{"formula": "Hf₄InGeN₂", "sg": "P6̄m2, hexagonal", "case": "lattice parameters set to Hf₄InSnN₂ values", "xc": "HSEsol", "D(E) averaged from about 0.2 eV below to about 0.2 eV above E_F [states/eV per atom]": 0.314}
{"formula": "ScPd₂Zn", "sg": "P4/mmm, tetragonal", "xc": "MS2", "D(E) averaged from about 0.2 eV below to about 0.2 eV above E_F [states/eV per atom]": 0.557, "mean carrier speed at the Fermi energy [10⁵ m/s]": 4.268}